{"compound": "Pt5Si4", "space_group": "P21/m", "system": "(11-3) surface", "method": "r2SCAN", "work function φ [eV]": 4.95}
{"compound": "HfNTe", "space_group": "C2/m, no. 12", "method": "r2SCAN", "calculated density [g/cm3]": 8.47, "ΔE vs. competing phases [meV atom⁻¹]": 34, "cohesive energy E_c [eV per atom]": 5.81, "DOS at E_F [per eV per atom]": 0.26}
{"compound": "Ba5O4", "space_group": "I4/m", "method": "r2SCAN", "shear modulus of elasticity [GPa]": 28, "Young's modulus [GPa]": 72}
{"compound": "ScHf8TiN12", "space_group": "P-1", "method": "r2SCAN", "largest local moment [Bohr magnetons]": 0.49, "magnetization [T]": 0.00, "magnitude of the spin polarization at the Fermi level [%]": 0.00, "lowest energy among non-FM spin configurations, referenced to FM [meV per magnetic atom]": -18}
{"compound": "Na2MgCl4", "space_group": "Pbam", "method": "r²SCAN+rVV10", "shear modulus of elasticity [GPa]": 16, "Young's modulus [GPa]": 41}
{"compound": "ordered Hf0.75Ti0.25SiO4", "space_group": "P-4m2, no. 115", "system": "(110)-oriented surface", "method": "r2SCAN", "surface formation energy [J/m^2]": 1.36}
{"compound": "BiGeSbO6", "space_group": "P312, no. 149", "system": "(11-22)-oriented surface", "method": "r2SCAN", "surface formation energy [J/m^2]": 0.92}
{"compound": "SbAsO4", "space_group": "P21/m", "system": "scheme: MBD-FI, parts: layers", "method": "HSE06+TS (on r²SCAN+D4's structures)", "interlayer binding energy at the HSE06+TS level [meV/Å²]": 23.2}
{"compound": "La3CTe", "space_group": "Pnma, no. 62", "system": "(100)-oriented surface", "method": "PBEsol", "surface formation energy [J/m^2]": 0.70}
{"compound": "SnMgNaKSe4", "space_group": "I-4, no. 82", "method": "HSE06", "calculated E_g (direct) [eV]": 2.92}
{"compound": "RaLa9Ge2S8", "space_group": "P4/nmm", "method": "r2SCAN", "cell volume per atom [Å^3/atom]": 27.7}
{"compound": "PtLu6Ge2Si7", "space_group": "Pm, no. 6", "method": "r2SCAN", "ΔE_f [eV per atom]": -0.75}